Within DFT (r2SCAN), a SnIn2Ti5(100) slab [I4/mmm] (6.2 Å thick layer) is found to have a D(E) averaged from about 0.2 eV below to about 0.2 eV above E_F of 1.432 states/eV per atom.
an Al2AgTi(100) slab [I-4m2] (7.8 Å thick layer) was studied in r2SCAN+SOC, where its D(E) averaged from about 0.2 eV below to about 0.2 eV above E_F equals 0.917 states/eV per atom.
Within hybrid DFT (HSE06), a (11-20)-oriented film of Cu2AgRu (~8 Å thick) is found to have a magnetic moment per atom of 0.36 μ_B/atom.
A neutral Ru vacancy (next to 8 Ru, 2 Ta and 2 Ti) in TiTaRu6 [P4/mmm] (32-atom cell, from the pure elements) was studied in DFT (r2SCAN), where its formation energy equals 2.03 eV.